Computed values

## Sr$_{3}$GeO (Pnma)
r²SCAN+rVV10 results
shear modulus: 37 GPa
Young's modulus: 89 GPa

## Ga$_{2}$Cu$_{3}$Sc (P6/mmm)
r²SCAN results
shear modulus: 53 GPa
Young's modulus: 138 GPa

## NiHfY (P4/nmm)
r²SCAN results
shear modulus: 36 GPa
Young's modulus: 95 GPa

## Co$_{5}$Mn$_{2}$SiB$_{2}$ (P4/mbm)
r²SCAN results
shear modulus: 132 GPa
Young's modulus: 334 GPa

## CuBi$_{2}$KS$_{4}$ (Cmc2$_{1}$)
r²SCAN results
shear modulus: 20 GPa
Young's modulus: 49 GPa

## Ti$_{4}$GeC$_{2}$ (Cmcm)
r²SCAN results
shear modulus: 118 GPa
Young's modulus: 292 GPa

## HfScNaO$_{4}$ (Pmc2$_{1}$)
r²SCAN results
shear modulus: 74 GPa
Young's modulus: 185 GPa

## CrB-type PtTh
r²SCAN results
shear modulus: 27 GPa
Young's modulus: 76 GPa

## Cs3OI (P63/mmc)
r²SCAN+rVV10 results
shear modulus: 7 GPa
Young's modulus: 18 GPa

## cubic SrRbCl₃
r²SCAN results
shear modulus: 11 GPa
Young's modulus: 28 GPa

## tetragonal LaVO4 (I41/amd)
r²SCAN results
shear modulus: 35 GPa
Young's modulus: 95 GPa

## Zn$_{3}$AgRh$_{2}$ (Cmmm)
r²SCAN results
shear modulus: 71 GPa
Young's modulus: 187 GPa

## Hf$_{2}$O (Pnnm)
r²SCAN results
shear modulus: 119 GPa
Young's modulus: 294 GPa

## Ti$_{4}$SiC$_{2}$ (Cmcm)
r²SCAN results
shear modulus: 123 GPa
Young's modulus: 304 GPa

## PdMnO$_{4}$ (P2$_{1}$/c)
r²SCAN+U results
shear modulus: 116 GPa
Young's modulus: 296 GPa

## MnBaSe$_{3}$ (C2/c)
r²SCAN+rVV10 results
shear modulus: 10 GPa
Young's modulus: 28 GPa